Calculated properties

formula & space group & case & theory & electronic DOS in a window of about ±0.2 eV centered on the Fermi energy [states/eV per atom] \\
\hline
RuRh$_5$ & C2/m, monoclinic & (100)-oriented surface, 5.7 Å film & GGA-PBE & 1.354 \\
TiTaNbC$_3$ & Imm2, orthorhombic & (010)-oriented surface, 6.7 Å film & rev-vdW-DF2 & 0.285 \\